DFT results

## interstitial H near the interfaces of Hf0.5Zr0.5O2 on an interfacial SiO2 layer on Si(001), 1.5 Å into the amorphous Hf0.5Zr0.5O2 from interface 3, the second interface of SiO2 with Hf0.5Zr0.5O2, bonded to 1 O at charge +1, bonded to 1 Hf at charge -1
HISS results
remark: one site in one model; the same calculation in HSE06 missed its lab check
defect effective U parameter centered on charge state 0: -2.80 eV

## N_O defect in melt-quenched amorphous InGaZnO4 (quench rate: 270 K/ps), O site originally coordinated by two Ga at 1.90 and 2.04 Å and two In at 2.12 and 2.30 Å
DD-PBE0 results
remark: a learned potential made the glass; not checked against measurements, and a related check on crystals missed; a single hole may be bound too weakly; one site in one model
U_eff: -0.65 eV

## Si dangling bond back-bonded to three Si atoms near the HfO2/Si(001) interface, 0.6 Å into the silicon from its upper (001) interface with HfO2 (interface 1)
HISS results
remark: one site in one model; a nearby site is lower; a lower state of another sort isn't counted; the same calculation in HSE06 failed its lab check
defect effective U parameter centered on charge state 0: 1.01 eV

## O-vacancy defect near the interface of an amorphous Al2O3 film on amorphous InGaZnO4, z = 3.1 Å into a-Al2O3 (z = 0 at interface 2), bonding neighbors: 3 Al
HISS results
remark: one site in one model; not converged with the cell's size; a lower structure may be missing; the same calculation in HSE06 missed its lab check
defect effective U parameter centered on charge state +1: -0.59 eV